Simulation summary

Within rev-vdW-DF2, substitutional Cl at the Ti site 4.7 Å below the Si-terminated C54-TiSi2(111) surface (Cl relaxes to an off-site position, axes chosen so that a < b < c) (remark: the clean surface is partly reconstructed) is found to have a height h of Cl above the top atoms of the bare surface of -5.21 Å, a displacement Δr of Cl from its nominal lattice site of 1.01 Å, a d_min(Cl–Si) of 2.29 Å, a d_min(Cl–Ti) of 2.47 Å, a net Bader charge of Cl of -0.86 e and a maximum relaxation distance of any host atom of 0.46 Å.